DFT (r2SCAN) gives the recoil ejection of WO2 from the surface of O/W(110) at a coverage of 4.7 atoms/nm² (kick along the outward normal to the group WO2 as a whole with ligands that it shared with its neighbours, which has 10 W-W and 4 O-W bonds to the surface and whose W lies 1.15 Å below the highest atom, 0.85 nm² cell at 0 K) a mean length of its W-W bonds to the surface before the kick of 2.91 angstrom, a mean length of its O-W bonds to the surface before the kick of 2.04 angstrom, a pre-kick mean W-O bond length in the group of 2.09 angstrom, a net Bader (AIM) charge on the group in the pre-recoil state of -1.58 e, a QTAIM charge of the kicked W atom prior to the kick of 0.52 e and an average QTAIM charge of the W atoms directly bonded to it before the impulse of 0.21 e.